{"formula": "PdRu5Si4", "sg": "P4/mmm", "xc": "MS2", "remark": "doubtful: it includes the strain energy of another functional's geometry", "ΔEf [eV per atom]": -0.39}
{"formula": "CuPd2Zr", "sg": "I4/mmm", "xc": "DFT (PBEsol)", "ΔEf [eV per atom]": -0.63}
{"formula": "AgSSeY", "sg": "P21", "xc": "rMS-RPBEl", "ΔEf [eV per atom]": -1.26}
{"formula": "IrLaP", "sg": "I41md", "xc": "DFT (PBEsol)", "ΔEf [eV per atom]": -1.19}
{"formula": "Br5ClPbRbSb", "sg": "P1", "xc": "revTPSS", "remark": "doubtful: it includes the strain energy of another functional's geometry", "ΔEf [eV per atom]": -1.11}
{"formula": "Pd2PtTi", "sg": "P4/mmm", "xc": "DFT (PBEsol)", "ΔEf [eV per atom]": -0.76}
{"formula": "GeSi5Sn2", "sg": "R3m", "xc": "DFT (PBEsol)", "ΔEf [eV per atom]": 0.13}
{"formula": "InN2Sc", "sg": "I41/amd", "xc": "PET-MAD-S 1.6 (machine-learned potential)", "ΔEf [eV per atom]": -1.06}
{"formula": "O2Ti5Zr", "sg": "Imm2", "xc": "DFT (PBEsol)", "remark": "doubtful: the cells may differ in a second way, such as a distortion that only some of them made, so their differences needn't come from the stated change", "ΔEf [eV per atom]": -1.49}
{"formula": "GaInBi2", "sg": "R3m", "xc": "vdW-DF3-opt1", "ΔEf [eV per atom]": 0.07}
{"formula": "C2In2Mn3V", "sg": "P3m1", "xc": "DFT (PBEsol)", "ΔEf [eV per atom]": -0.14}
{"formula": "Mg2STe", "sg": "Cm", "xc": "DFT-LDA", "ΔEf [eV per atom]": -1.17}
{"formula": "B2CLaPd2", "sg": "I4/mmm", "xc": "MS-PBEl", "ΔEf [eV per atom]": -0.56}
{"formula": "HfPt4Sb4Ti2", "sg": "I-42m", "xc": "r2SCAN meta-GGA", "ΔEf [eV per atom]": -0.90}
{"formula": "AgCl4Li3", "sg": "I-42m", "xc": "PBEsol+D3", "ΔEf [eV per atom]": -1.59}
{"formula": "Pt5Ru", "sg": "C2/m", "xc": "BEEF-vdW", "ΔEf [eV per atom]": 0.02}
{"formula": "La2AgGa3", "sg": "Cm", "xc": "AM05", "remark": "doubtful: it includes the strain energy of another functional's geometry", "ΔEf [eV per atom]": -0.59}
{"formula": "HgTe2Zn", "sg": "Cm", "xc": "HSE06 hybrid DFT", "ΔEf [eV per atom]": -0.44}
{"formula": "IrTaZr2", "sg": "P42/mmc", "xc": "HSE06 hybrid DFT", "ΔEf [eV per atom]": -0.48}
{"formula": "In6Zr", "sg": "Fm-3m", "xc": "MACE-MPA-0 (machine-learned potential)", "ΔEf [eV per atom]": -0.15}
{"formula": "Co6Sn3Ti2Zr", "sg": "Immm", "xc": "PET-OMat-S (machine-learned potential)", "ΔEf [eV per atom]": -0.38}
{"formula": "In4SSeTe2", "sg": "R3m", "xc": "rVV10", "ΔEf [eV per atom]": -0.39}
{"formula": "Zr4SiGe", "sg": "Imma", "xc": "r2SCAN meta-GGA", "ΔEf [eV per atom]": -0.73}
{"formula": "NbPdTi2", "sg": "Fm-3m", "xc": "AM05", "ΔEf [eV per atom]": -0.29}